First-principles data

| Formula | System | Method | Remark | Result |
|---|---|---|---|---|
| clean tungsten (110) surface | reaction Hf(NMe2)4 → C8H23HfN4* + H* (by C-H scission; Hf(NMe2)4 = tetrakis(dimethylamido)hafnium) at a full inhibitor layer of FC6H4NH2 (bound by FC6H4NH2 → C6H5NF* + ½ H2; 2.7 per nm²), less one molecule per cell,, 1.48 nm² cell | optB88-vdW//r2SCAN+rVV10 | not checked against measurements | ΔETS (vs. separated reactants) -0.78 eV; activation barrier from the adsorbed state 0.42 eV; ΔETS = ETS(with inhibitor) − ETS(without inhibitor), best site on each surface 2.15 eV; reaction energy with the products still adsorbed, referenced to the separated reactants -1.65 eV |
| OH-terminated amorphous HfO2 (6.7 OH nm⁻²) | reaction [C6H5N]H* + LaCp3 → [C6H5N]La(C5H5)2* + CpH (LaCp3 = tris(cyclopentadienyl)lanthanum) at a full inhibitor layer of aniline (bound by aniline + OH* → C6H6N* + H2O; 4.2 per nm²), less one molecule per cell,, 1.19 nm² cell | r2SCAN+rVV10 | not checked against measurements; one patch of a glass that a learned potential made | ΔETS (vs. separated reactants) 0.83 eV; activation barrier from the adsorbed state 1.99 eV; reaction energy with the products still adsorbed, referenced to the separated reactants 0.71 eV; energy of the separated products relative to the separated reactants 0.36 eV |
| bare TiN(100) | reaction RuO4 → RuO3* + O* at a full inhibitor layer of 1-hexyne (bound by BuCCH → C6H9* + ½ H2; 5.6 per nm²), 1.78 nm² cell | optB88-vdW//r2SCAN+rVV10 | not checked against measurements; a surface atom is drawn up, over an unknown barrier; the inhibitors move aside, over an unknown barrier; the top may be a constrained point on the way into the layer; the top of the way in, as none of the reaction's own was located | ΔETS (vs. separated reactants) -0.53 eV; ΔETS = ETS(with inhibitor) − ETS(without inhibitor), best site on each surface 5.54 eV |
| clean ruthenium (0001) surface | reaction [C5H14NSi]* + Hf(MeCp)2Me2 → Me* + [C5H14NSi]Hf(MeCp)2Me* (Hf(MeCp)2Me2 = dimethylbis(methylcyclopentadienyl)hafnium) at a full inhibitor layer of (dimethylamino)trimethylsilane (bound by SiMe3(NMe2) → SiC5H14N* + ½ H2; 1.9 per nm²), 1.57 nm² cell | rev-vdW-DF2//r2SCAN+rVV10 | not checked against measurements; from a constrained structure, not a true saddle; the top may be a constrained point on the way into the layer | ΔETS (vs. separated reactants) 0.60 eV |
| amorphous SiO2 with 4.1 OH per nm² | reaction O-H* + Y(MeCp)3 → O-Y(MeCp)2* + MeCpH (Y(MeCp)3 = tris(methylcyclopentadienyl)yttrium) at a full inhibitor layer of (dimethylamino)trimethylsilane (bound by SiMe3(NMe2) + H* → SiC3H9* + C2H7N; 2.8 per nm²), 1.45 nm² cell | HSE06-D3(BJ)//r2SCAN+rVV10 | not checked against measurements; a spectator ligand has slipped on or left its metal; one patch of a glass that a learned potential made; the slab has a lower form | ΔETS (vs. separated reactants) 2.63 eV; activation barrier from the adsorbed state 3.44 eV; ΔETS = ETS(with inhibitor) − ETS(without inhibitor), best site on each surface 3.50 eV |
| bare Cu(100) | reaction Hf(NMe2)4 → C8H23HfN4* + H* (by C-H scission; Hf(NMe2)4 = tetrakis(dimethylamido)hafnium) at a full inhibitor layer of butanethiol (bound by BuSH → C4H9S* + ½ H2; 5.9 per nm²), 1.01 nm² cell | optB88-vdW//r2SCAN+rVV10 | not checked against measurements; a surface atom is drawn up, over an unknown barrier; from a constrained structure, not a true saddle | ΔETS (vs. separated reactants) 2.98 eV; activation barrier from the adsorbed state 3.92 eV |